Simulation summary

Calculations on cubic CoGaRuTi (No. 216) (P = 2 GPa) with SevenNet-0 (machine-learned potential) yield a volume per atom of 13.3 A^3/atom.
With DFT-r2SCAN, we obtain for brownmillerite Sr2In2O5 (Ima2) (+2% uniaxial strain along [001], other dimensions held) (remark: without LO-TO splitting) a highest optical phonon frequency at Γ of 664 1/cm.